When the band of the O-H stretch of hydrogen-bonded OH bonded to Si (the 2nd highest in wavenumber of 3 such; one mode per cell) at the reacting site after the step O-H* + SiMe3(NC4H8) → O-SiMe2(NC4H8)* + CH4 on amorphous SiO2 surface with 4.1 OH groups per nm² (1.5 nm² cell) is calculated with r2SCAN+rVV10 (remark: not checked against measurements; one small patch, and a learned potential made the glass; the product may have lower forms), the per-cell infrared absorption intensity for light polarized normal to the surface is 0.3 km/mol.